Relaxed structures from a DFT study of W on Hf's site near the interface of monoclinic HfO2(001) on amorphous SiO2

They can include metastable forms and reference structures, such as a clean host or a free molecule. Learned potentials proposed many of the starting structures, and made any amorphous part.

A periodic cell (Hf49O178Si39W, net moment 2 μB), relaxed in r2SCAN:
267
Lattice="11.4649 0 0 0.1224 11.5557 0 0 0 26.6217" pbc="T T T"
O 10.493 1.871 0.123
O 0.543 4.09 0.129
O 2.896 8.559 0.13
O 8.007 8.89 0.119
O 3.393 11.259 0.057
O 6.124 3.821 0.247
O 1.226 6.747 0.216
O 2.774 2.271 0.523
O 9.63 5.355 0.537
O 0.613 9.341 0.507
O 6.57 6.398 0.557
O 7.426 0.185 0.696
Hf 5.66 11.295 0.661
Hf 10.001 9.063 0.986
Hf 7.557 4.705 1.145
W 3.068 6.695 1.162
Hf 0.776 2.214 1.256
Hf 9.068 0.877 1.43
Hf 4.686 3.108 1.371
Hf 11.494 5.543 1.641
Hf 2.409 10.086 1.558
Hf 6.934 7.873 1.689
O 1.207 0.3 1.801
O 8.273 2.746 1.819
O 3.619 4.918 1.817
O 5.734 9.527 1.758
O 10.653 7.375 2.041
O 5.452 1.432 2.373
O 10.119 10.712 2.413
O 0.904 3.761 2.584
O 3.227 8.279 2.57
O 7.866 6.12 2.724
O 8.617 8.662 2.715
O 10.818 1.738 2.764
O 6.225 4.081 2.781
O 1.705 6.263 2.788
O 3.892 10.918 2.76
O 8.144 0.593 3.317
O 3.51 2.819 3.254
O 10.395 5.136 3.319
O 1.252 9.725 3.284
O 5.778 7.456 3.364
Hf 7.162 2.361 3.63
Hf 2.64 4.577 3.744
Hf 4.86 9.281 3.697
Hf 0.341 11.547 3.67
Hf 9.496 6.976 3.77
Hf 4.002 1.02 4.037
Hf 8.68 10.317 4.084
Hf 10.872 3.326 4.196
Hf 6.346 5.658 4.218
Hf 1.763 7.935 4.178
O 1.952 0.753 4.427
O 6.659 9.982 4.397
O 8.866 3.059 4.522
O 4.329 5.336 4.529
O 11.259 7.537 4.613
O 5.885 1.315 5.024
O 1.326 3.613 5.138
O 10.557 10.537 5.055
O 8.255 5.927 5.239
O 3.657 8.234 5.15
O 4.394 10.697 5.328
O 11.162 1.452 5.352
O 6.615 3.782 5.379
O 2.062 6.066 5.419
O 8.962 8.389 5.38
O 3.613 2.024 5.914
O 1.376 8.98 5.941
O 8.284 11.271 5.919
O 10.517 4.346 6.013
O 5.958 6.632 6.045
Hf 1.611 1.715 6.3
Hf 6.286 10.949 6.275
Hf 8.495 4.048 6.376
Hf 3.938 6.336 6.385
Hf 10.859 8.608 6.367
Hf 9.908 0.398 6.719
Hf 5.338 2.728 6.712
Hf 3.137 9.644 6.745
Hf 0.788 5.047 6.816
Hf 7.718 7.333 6.825
O 8.979 2.21 7.137
O 6.726 9.12 7.097
O 2.165 11.431 7.057
O 4.394 4.521 7.156
O 11.329 6.843 7.258
O 6.224 1.024 7.65
O 1.671 3.332 7.732
O 10.893 10.264 7.658
O 8.593 5.63 7.834
O 4.017 7.946 7.769
O 4.792 10.509 7.928
O 0.113 1.271 7.958
O 7.028 3.608 8.001
O 2.463 5.902 8.049
O 9.363 8.18 8.041
O 8.832 0.062 8.523
O 4.297 2.413 8.544
O 2.023 9.284 8.513
O 11.181 4.697 8.658
O 6.669 7.018 8.694
Hf 7.925 1.856 8.911
Hf 5.676 8.798 8.943
Hf 1.106 11.096 8.887
Hf 3.341 4.19 8.985
Hf 10.244 6.5 9.093
Hf 4.717 0.582 9.287
Hf 0.179 2.872 9.387
Hf 9.393 9.816 9.368
Hf 7.119 5.19 9.461
Hf 2.508 7.544 9.461
O 2.722 0.233 9.681
O 7.404 9.518 9.728
O 9.649 2.423 9.877
O 5.109 4.872 9.872
O 0.546 7.092 9.934
O 11.274 10.112 10.214
O 6.603 0.824 10.253
O 2.043 3.154 10.318
O 4.441 7.719 10.398
O 7.349 3.277 10.546
O 8.981 5.377 10.45
O 5.147 10.216 10.514
O 0.475 0.974 10.553
O 2.841 5.584 10.643
O 9.702 7.914 10.728
O 4.332 1.597 11.081
O 2.124 8.837 11.113
O 8.977 10.946 11.139
O 11.269 3.836 11.281
Hf 2.328 1.19 11.541
O 6.722 6.099 11.526
Hf 9.232 3.606 11.613
Hf 4.717 5.904 11.638
Hf 7.071 10.44 11.607
Hf 0.129 8.246 11.715
Hf 6.144 2.177 11.8
Hf 10.76 11.524 11.837
Hf 3.868 9.452 11.908
Hf 1.573 4.57 12.04
Hf 8.425 7.005 12.376
O 7.545 8.74 12.369
O 3.044 11.129 12.373
O 5.018 3.83 12.492
O 1.474 6.872 12.574
O 11.002 9.825 12.719
O 9.647 1.637 12.812
O 7.219 0.649 12.885
O 2.55 2.868 12.862
O 4.019 7.703 13.014
O 0.704 0.642 13.149
O 7.615 3.055 13.062
O 9.374 4.907 13.121
O 5.476 10.481 13.091
O 10.491 7.055 13.163
O 3.299 5.382 13.274
O 4.78 1.566 13.624
Si 4.012 3.075 13.552
Si 2.725 6.873 13.595
Si 8.255 1.686 13.66
O 0.502 4.773 13.669
Si 10.613 5.577 13.943
Si 5.036 0.013 14.251
O 1.601 9.8 14.261
O 8.058 6.909 14.352
Si 0.837 11.27 14.464
O 3.915 3.526 15.054
O 2.299 7.38 15.076
O 3.939 10.969 15.088
O 10.792 11.016 15.058
O 8.204 1.655 15.283
O 6.14 0.219 15.4
O 10.445 5.426 15.545
Si 1.59 8.77 15.529
O 8.932 9.108 15.531
O 1.54 0.395 15.704
Si 8.191 7.66 15.755
O 11.496 8.608 15.905
Si 10.333 9.753 15.982
Si 6.892 1.36 16.246
Si 2.903 11.084 16.306
O 6.731 7.857 16.398
O 5.997 2.712 16.451
Si 4.608 3.566 16.498
O 2.404 9.573 16.693
O 4.786 5.137 16.819
O 8.982 6.888 16.973
Si 10.232 5.876 17.076
O 3.505 2.944 17.491
O 10.229 10.286 17.488
O 3.428 0.286 17.564
O 0.078 6.644 17.634
O 4.529 7.701 17.627
O 7.218 0.751 17.707
Si 6.042 8.301 17.775
Si 4.142 6.147 17.919
O 6.29 9.887 17.88
O 2.554 5.984 18.035
O 10.013 4.663 18.17
Si 3.067 1.662 18.352
O 1.489 1.662 18.663
Si 7.03 11.055 18.72
Si 1.178 6.372 18.775
Si 10.064 10.543 19.059
O 6.585 7.667 19.183
O 4.831 5.697 19.309
O 10.732 0.339 19.442
O 8.466 10.635 19.368
Si 10.694 4.356 19.64
O 3.965 1.723 19.674
O 0.636 5.163 19.704
O 1.388 7.693 19.668
Si 0.375 1.443 19.823
O 11.008 2.811 19.945
O 10.773 9.344 19.895
O 5.959 11.387 19.882
Si 6.055 6.418 20.068
O 7.278 5.393 20.265
O 1.832 10.133 20.449
Si 0.754 8.911 20.495
Si 4.823 0.802 20.675
O 9.737 4.83 20.853
O 1.183 1.009 21.183
O 5.826 1.768 21.474
Si 8.277 5.02 21.482
O 5.442 6.814 21.528
O 3.689 0.009 21.556
Si 2.208 11.255 21.575
O 5.136 4.204 22.089
O 0.563 8.496 22.055
O 7.698 3.64 22.163
Si 6.209 3.019 22.396
O 8.296 6.27 22.533
Si 5.055 5.724 22.663
O 1.733 10.633 23.018
O 3.644 5.959 23.372
Si 0.763 9.362 23.403
O 6.054 2.401 23.898
O 6.123 5.808 23.869
Si 7.499 6.619 23.917
O 10.804 9.846 23.962
O 7.216 8.168 24.245
O 10.138 0.746 24.334
O 11.322 3.015 24.452
O 1.855 4.688 24.546
O 8.307 10.447 24.5
O 3.47 1.451 24.558
O 1.374 8.432 24.585
Si 3.358 5.19 24.779
O 10.886 5.559 24.811
Si 9.832 10.804 24.811
Si 4.814 2.36 24.912
O 4.236 3.855 25.014
Si 0.431 4.366 25.135
O 8.342 5.969 25.117
Si 11.104 1.638 25.229
Si 7.335 9.41 25.294
O 1.114 1.051 25.704
O 5.965 10.156 25.674
Si 9.778 6.239 25.765
Si 2.757 1.069 25.971
O 3.633 6.12 26.041
O 10.236 7.747 26.023
Si 1.381 8.258 26.177
O 5.13 1.637 26.348
O 10.006 10.797 26.425

A periodic cell (Hf49O178Si39W, charge -2), relaxed in r2SCAN:
267
Lattice="11.4649 0 0 0.1224 11.5557 0 0 0 26.6217" pbc="T T T"
O 3.392 11.218 0.037
O 10.483 1.827 0.075
O 0.482 4.027 0.083
O 0.983 6.621 0.059
O 7.888 8.835 0.077
O 6.193 3.766 0.175
O 2.946 8.455 0.215
O 7.47 0.303 0.545
O 2.74 2.232 0.49
O 0.642 9.227 0.508
O 9.592 5.304 0.578
Hf 5.711 11.376 0.646
Hf 9.952 9 0.961
O 5.905 6.116 1.087
W 4.114 6.971 1.091
Hf 0.765 2.216 1.224
Hf 7.572 4.593 1.19
Hf 4.68 3.14 1.325
Hf 9.093 0.859 1.4
Hf 2.393 10.053 1.547
Hf 0.124 5.584 1.582
Hf 6.693 7.882 1.569
O 3.685 4.895 1.712
O 1.173 0.282 1.767
O 8.3 2.763 1.827
O 5.898 9.796 1.886
O 10.612 7.368 1.993
O 5.459 1.422 2.335
O 10.119 10.717 2.377
O 0.923 3.754 2.534
O 7.836 6.157 2.608
O 3.309 8.337 2.595
O 10.811 1.753 2.741
O 8.58 8.697 2.693
O 6.245 4.014 2.798
O 3.823 10.964 2.771
O 1.556 6.265 2.877
O 3.501 2.825 3.184
O 8.115 0.569 3.256
O 10.362 5.14 3.287
O 1.25 9.724 3.276
O 5.872 7.574 3.486
Hf 7.165 2.336 3.643
Hf 2.699 4.675 3.551
Hf 0.336 11.547 3.629
Hf 9.468 6.988 3.686
Hf 4.866 9.359 3.693
Hf 3.983 1.054 3.989
Hf 8.666 10.301 4.042
Hf 10.89 3.383 4.138
Hf 6.344 5.699 4.142
Hf 1.779 7.907 4.124
O 1.938 0.788 4.4
O 8.873 3.039 4.52
O 4.344 5.365 4.508
O 6.667 10.032 4.461
O 11.229 7.594 4.568
O 5.872 1.331 5.015
O 10.543 10.549 5.029
O 1.329 3.662 5.094
O 8.242 5.933 5.176
O 3.669 8.26 5.163
O 11.158 1.468 5.334
O 4.386 10.735 5.332
O 6.616 3.792 5.374
O 2.082 6.121 5.434
O 8.939 8.405 5.37
O 3.608 2.059 5.887
O 1.375 8.995 5.926
O 8.289 11.326 5.907
O 10.518 4.375 5.985
O 5.973 6.623 6.044
Hf 1.605 1.761 6.243
Hf 8.499 4.069 6.326
Hf 10.862 8.628 6.31
Hf 6.295 10.978 6.261
Hf 3.95 6.368 6.351
Hf 9.911 0.424 6.675
Hf 5.328 2.758 6.678
Hf 0.805 5.07 6.747
Hf 3.125 9.664 6.709
Hf 7.717 7.352 6.773
O 2.155 11.465 7.037
O 8.989 2.243 7.139
O 6.734 9.142 7.107
O 4.392 4.545 7.152
O 11.322 6.86 7.228
O 6.227 1.069 7.647
O 10.892 10.297 7.635
O 1.675 3.369 7.711
O 8.595 5.663 7.798
O 4.019 7.973 7.77
O 0.114 1.309 7.946
O 4.796 10.538 7.924
O 7.034 3.642 7.99
O 2.463 5.931 8.045
O 9.367 8.205 8.036
O 8.827 0.084 8.512
O 4.288 2.433 8.533
O 2.022 9.312 8.503
O 11.176 4.717 8.633
O 6.668 7.037 8.689
Hf 1.103 11.124 8.845
Hf 7.926 1.882 8.879
Hf 5.681 8.818 8.915
Hf 3.335 4.215 8.952
Hf 10.253 6.519 9.046
Hf 4.721 0.606 9.259
Hf 0.178 2.901 9.35
Hf 9.395 9.845 9.329
Hf 7.124 5.211 9.415
Hf 2.51 7.567 9.424
O 2.725 0.248 9.671
O 7.412 9.526 9.733
O 9.652 2.441 9.877
O 5.114 4.895 9.863
O 0.545 7.125 9.912
O 6.603 0.836 10.243
O 11.269 10.128 10.195
O 2.037 3.17 10.304
O 8.974 5.389 10.422
O 4.435 7.733 10.396
O 0.477 0.993 10.54
O 7.345 3.296 10.53
O 5.151 10.23 10.504
O 2.837 5.596 10.629
O 9.703 7.913 10.742
O 4.334 1.615 11.073
O 2.117 8.861 11.104
O 8.978 10.967 11.129
O 11.268 3.875 11.265
Hf 2.332 1.204 11.51
O 6.728 6.132 11.541
Hf 9.231 3.639 11.578
Hf 4.725 5.928 11.605
Hf 7.076 10.452 11.586
Hf 0.128 8.264 11.692
Hf 6.149 2.194 11.773
Hf 10.762 11.54 11.809
Hf 3.858 9.472 11.882
Hf 1.575 4.585 12.011
Hf 8.438 7.032 12.366
O 7.567 8.768 12.391
O 3.044 11.153 12.376
O 5.023 3.84 12.485
O 1.475 6.888 12.553
O 11.015 9.848 12.711
O 9.653 1.647 12.805
O 2.549 2.882 12.846
O 7.214 0.668 12.875
O 7.62 3.075 13.045
O 4.01 7.745 13.019
O 9.382 4.928 13.11
O 5.478 10.49 13.079
O 0.692 0.651 13.15
O 10.507 7.076 13.183
O 3.311 5.405 13.254
Si 4.011 3.084 13.529
O 4.777 1.576 13.623
Si 8.257 1.704 13.635
Si 2.726 6.889 13.572
O 0.517 4.791 13.664
Si 10.622 5.585 13.937
Si 5.034 0.021 14.229
O 1.595 9.796 14.259
O 8.098 6.935 14.373
Si 0.825 11.264 14.448
O 3.907 3.533 15.037
O 2.292 7.371 15.065
O 3.943 10.976 15.081
O 10.793 11.01 15.08
O 8.197 1.672 15.265
O 6.138 0.217 15.388
O 10.447 5.392 15.548
Si 1.592 8.761 15.52
O 8.932 9.131 15.615
O 1.535 0.385 15.696
Si 8.229 7.656 15.784
O 11.502 8.6 15.921
Si 10.354 9.758 16.022
Si 6.891 1.36 16.223
Si 2.901 11.078 16.29
O 5.984 2.704 16.446
O 6.768 7.804 16.449
Si 4.593 3.556 16.48
O 2.417 9.562 16.68
O 4.777 5.124 16.813
O 9.046 6.893 16.996
Si 10.277 5.855 17.081
O 3.49 2.928 17.472
O 10.312 10.288 17.536
O 3.417 0.273 17.56
O 0.161 6.585 17.604
O 7.232 0.752 17.686
O 4.559 7.688 17.661
Si 6.071 8.296 17.802
Si 4.195 6.127 17.949
O 6.319 9.884 17.858
O 2.614 5.959 18.139
O 10.037 4.679 18.221
Si 3.071 1.649 18.349
O 1.499 1.654 18.693
Si 7.05 11.058 18.702
Si 1.21 6.374 18.804
Si 10.093 10.553 19.101
O 6.607 7.711 19.232
O 4.958 5.66 19.292
O 8.485 10.643 19.356
O 10.736 0.36 19.494
O 1.381 7.727 19.65
O 3.991 1.718 19.655
Si 10.71 4.375 19.701
O 0.642 5.2 19.761
Si 0.398 1.45 19.871
O 5.973 11.379 19.86
O 11.047 2.83 19.986
O 10.78 9.365 19.972
Si 6.103 6.445 20.112
O 7.363 5.486 20.361
Si 0.776 8.918 20.541
O 1.845 10.146 20.465
Si 4.845 0.797 20.664
O 9.765 4.827 20.932
O 1.211 1.009 21.222
O 5.858 1.759 21.45
O 3.716 0.007 21.546
O 5.411 6.825 21.534
Si 8.312 5.021 21.589
Si 2.235 11.248 21.611
O 5.136 4.206 21.993
O 0.648 8.466 22.09
O 7.693 3.621 22.176
Si 6.186 3.027 22.379
Si 4.994 5.699 22.635
O 8.331 6.196 22.719
O 1.792 10.603 23.042
O 3.56 5.895 23.28
Si 0.843 9.314 23.468
O 5.963 2.447 23.873
O 6.05 5.745 23.852
Si 7.403 6.579 24.02
O 10.862 9.803 23.959
O 7.085 8.138 24.229
O 10.135 0.687 24.305
O 11.359 2.962 24.403
O 8.335 10.342 24.442
O 3.419 1.43 24.522
O 1.725 4.837 24.522
O 1.468 8.407 24.64
Si 3.262 5.253 24.773
O 10.626 5.416 24.772
Si 9.847 10.737 24.793
Si 4.718 2.392 24.887
O 4.096 3.868 25.003
Si 0.336 4.365 25.112
Si 11.111 1.591 25.19
Si 7.278 9.402 25.261
O 8.104 5.987 25.353
O 5.957 10.231 25.622
O 1.1 0.968 25.657
Si 9.661 6.186 25.82
O 3.66 6.254 25.909
Si 2.737 1.019 25.955
O 10.054 7.722 25.969
Si 1.45 8.087 26.243
O 5.063 1.668 26.304
O 10.002 10.732 26.401

A periodic cell (Hf49O178Si39W, charge -2), relaxed in r2SCAN:
267
Lattice="11.4649 0 0 0.1224 11.5557 0 0 0 26.6217" pbc="T T T"
O 10.56 1.79 0.084
O 0.529 4.016 0.081
O 1.037 6.627 0.057
O 7.87 8.748 0.111
O 3.475 11.242 0.081
O 2.963 8.484 0.207
O 6.221 4.197 0.29
O 2.775 2.223 0.489
O 9.67 5.277 0.499
O 0.657 9.229 0.544
O 7.507 0.242 0.603
Hf 5.729 11.397 0.712
W 4.042 6.944 1.038
Hf 9.941 8.962 0.979
Hf 0.817 2.214 1.24
Hf 7.828 4.475 1.263
Hf 9.173 0.769 1.398
Hf 4.766 3.261 1.394
Hf 0.167 5.578 1.573
Hf 6.581 7.861 1.631
Hf 2.426 10.054 1.583
O 3.476 4.835 1.68
O 1.205 0.274 1.772
O 8.374 2.662 1.8
O 5.902 9.776 1.908
O 10.622 7.333 1.971
O 5.404 6.205 2.093
O 5.501 1.435 2.371
O 7.852 6.17 2.424
O 10.17 10.672 2.393
O 0.909 3.738 2.556
O 3.318 8.332 2.637
O 10.835 1.727 2.745
O 8.621 8.695 2.699
O 6.358 3.952 2.819
O 3.858 10.98 2.782
O 1.54 6.262 2.913
O 3.569 2.846 3.216
O 10.308 5.099 3.215
O 8.193 0.553 3.275
O 1.28 9.734 3.304
Hf 2.647 4.642 3.592
Hf 0.345 11.541 3.648
Hf 7.164 2.264 3.687
Hf 9.449 6.979 3.665
O 6.167 7.786 3.728
Hf 4.88 9.359 3.751
Hf 3.992 1.054 4.011
Hf 6.247 5.754 4.041
Hf 10.87 3.37 4.137
Hf 1.773 7.905 4.144
Hf 8.668 10.281 4.065
O 1.944 0.808 4.399
O 6.655 10.207 4.438
O 8.868 3.024 4.513
O 4.295 5.388 4.499
O 11.198 7.599 4.554
O 10.551 10.551 5.05
O 5.868 1.328 5.053
O 1.315 3.655 5.101
O 8.205 5.928 5.089
O 3.669 8.252 5.187
O 11.158 1.47 5.342
O 6.595 3.778 5.378
O 8.92 8.406 5.367
O 4.369 10.732 5.361
O 2.054 6.121 5.456
O 3.602 2.054 5.907
O 1.361 8.979 5.944
O 10.497 4.402 5.952
O 8.298 11.306 5.953
O 5.944 6.556 6.059
Hf 1.601 1.761 6.258
Hf 8.462 4.086 6.298
Hf 10.838 8.633 6.312
Hf 6.294 10.995 6.286
Hf 3.93 6.365 6.372
Hf 9.91 0.435 6.692
Hf 5.322 2.772 6.694
Hf 7.671 7.343 6.726
Hf 3.111 9.662 6.727
Hf 0.776 5.074 6.756
O 2.134 11.461 7.04
O 8.971 2.26 7.133
O 6.686 9.124 7.073
O 4.352 4.535 7.154
O 11.305 6.866 7.228
O 10.882 10.297 7.649
O 6.22 1.079 7.668
O 1.655 3.372 7.718
O 8.571 5.676 7.759
O 4 7.97 7.786
O 4.782 10.543 7.942
O 0.104 1.314 7.957
O 7.014 3.654 7.99
O 9.344 8.215 8.025
O 2.443 5.933 8.061
O 8.836 0.106 8.535
O 2.012 9.318 8.52
O 4.277 2.44 8.553
O 11.147 4.72 8.625
O 6.66 7.048 8.683
Hf 7.917 1.895 8.88
Hf 5.668 8.82 8.918
Hf 1.089 11.128 8.858
Hf 3.317 4.217 8.963
Hf 10.229 6.533 9.034
Hf 4.711 0.611 9.272
Hf 9.387 9.848 9.33
Hf 0.163 2.91 9.356
Hf 7.103 5.222 9.403
Hf 2.495 7.569 9.435
O 2.711 0.259 9.677
O 7.396 9.554 9.712
O 9.64 2.456 9.879
O 5.097 4.909 9.862
O 0.524 7.129 9.913
O 11.261 10.13 10.207
O 6.595 0.845 10.254
O 2.02 3.177 10.313
O 8.955 5.401 10.406
O 4.426 7.74 10.402
O 0.461 1 10.549
O 7.329 3.307 10.529
O 5.139 10.236 10.513
O 2.824 5.604 10.643
O 9.683 7.929 10.734
O 4.322 1.621 11.086
O 2.107 8.862 11.115
O 8.969 10.962 11.14
O 11.252 3.893 11.264
Hf 2.318 1.21 11.518
O 6.715 6.134 11.538
Hf 9.214 3.651 11.573
Hf 4.713 5.936 11.612
Hf 7.062 10.466 11.583
Hf 0.116 8.272 11.693
Hf 6.138 2.204 11.778
Hf 10.75 11.542 11.818
Hf 3.85 9.477 11.891
Hf 1.561 4.592 12.019
Hf 8.422 7.041 12.352
O 7.535 8.769 12.372
O 3.032 11.158 12.379
O 5.01 3.851 12.492
O 1.462 6.898 12.569
O 11.009 9.852 12.723
O 9.643 1.658 12.803
O 7.205 0.676 12.88
O 2.536 2.89 12.852
O 7.61 3.085 13.046
O 4.005 7.745 13.021
O 9.363 4.942 13.102
O 5.468 10.5 13.086
O 0.684 0.664 13.156
O 10.49 7.085 13.172
O 3.296 5.409 13.267
Si 3.998 3.093 13.535
O 4.77 1.587 13.628
Si 8.249 1.715 13.635
Si 2.718 6.897 13.58
O 0.496 4.796 13.665
Si 10.604 5.597 13.929
Si 5.029 0.035 14.235
O 1.598 9.818 14.268
O 8.084 6.945 14.36
Si 0.825 11.284 14.458
O 3.887 3.526 15.048
O 2.298 7.392 15.074
O 3.941 10.992 15.091
O 10.794 11.025 15.092
O 8.195 1.685 15.266
O 6.133 0.235 15.395
O 10.429 5.409 15.54
Si 1.595 8.782 15.526
O 8.935 9.137 15.593
O 1.534 0.41 15.703
Si 8.219 7.669 15.768
O 11.504 8.609 15.915
Si 10.352 9.762 16.017
Si 6.889 1.38 16.225
Si 2.898 11.102 16.3
O 5.988 2.729 16.442
O 6.757 7.837 16.426
Si 4.595 3.579 16.479
O 2.409 9.588 16.692
O 4.772 5.154 16.785
O 9.024 6.902 16.988
Si 10.258 5.868 17.072
O 3.511 2.961 17.499
O 10.295 10.27 17.538
O 3.421 0.302 17.566
O 0.137 6.604 17.601
O 4.556 7.716 17.648
O 7.228 0.775 17.69
Si 6.07 8.317 17.788
Si 4.186 6.153 17.923
O 6.322 9.904 17.862
O 2.604 5.994 18.105
O 10.03 4.681 18.203
Si 3.084 1.677 18.363
O 1.51 1.686 18.699
Si 7.05 11.079 18.706
Si 1.201 6.383 18.786
Si 10.091 10.559 19.099
O 6.614 7.712 19.206
O 4.944 5.675 19.266
O 8.485 10.668 19.362
O 10.75 0.364 19.467
O 4 1.737 19.674
Si 10.712 4.379 19.677
O 0.654 5.186 19.726
O 1.363 7.725 19.652
Si 0.398 1.461 19.861
O 5.973 11.395 19.865
O 11.032 2.832 19.979
O 10.772 9.377 19.984
Si 6.107 6.442 20.078
O 7.359 5.467 20.311
Si 0.769 8.919 20.544
O 1.843 10.144 20.463
Si 4.848 0.806 20.68
O 9.775 4.856 20.905
O 1.205 1.012 21.215
O 3.709 0.01 21.547
O 5.861 1.746 21.493
Si 8.315 5.04 21.548
O 5.431 6.821 21.507
Si 2.229 11.251 21.604
O 5.164 4.197 21.992
O 0.649 8.469 22.095
O 7.721 3.634 22.15
Si 6.223 3.029 22.39
Si 5.024 5.698 22.613
O 8.319 6.24 22.651
O 1.783 10.614 23.038
O 3.583 5.889 23.25
Si 0.841 9.322 23.47
O 6.076 5.756 23.831
O 6.054 2.477 23.903
Si 7.424 6.606 23.983
O 10.857 9.794 23.967
O 7.073 8.153 24.229
O 10.151 0.671 24.332
O 11.396 2.94 24.41
O 1.78 4.794 24.517
O 8.336 10.326 24.502
O 3.576 1.395 24.604
O 1.478 8.43 24.649
Si 3.308 5.234 24.736
O 10.71 5.425 24.733
Si 9.851 10.722 24.818
Si 4.825 2.417 24.944
O 4.164 3.877 24.988
Si 0.384 4.345 25.108
Si 11.165 1.56 25.19
O 8.182 6.005 25.27
Si 7.273 9.377 25.312
O 1.165 0.921 25.599
O 5.97 10.233 25.688
Si 9.721 6.196 25.759
O 3.735 6.247 25.863
Si 2.776 1.01 25.976
O 10.106 7.729 25.95
Si 1.449 8.113 26.251
O 5.256 1.844 26.403
O 10.017 10.715 26.428
